DFT results

B3LYP-D4/C-PCM with 12 explicit outer waters gives [Y(H3SiO4)2(H2O)6]⁺(aq) (dodecahedral, singlet, ligand bound by 2 O, protonated at O ×6; ligand, in any protonation state: silicate) a ⟨r(Y–O_lig)⟩ of 2.234 Å, an average Y–OH₂ bond length of 2.501 Å, a count of donated hydrogen bonds to outer-sphere water of 13 and a no. of H-bonds accepted from outer H₂O of 7.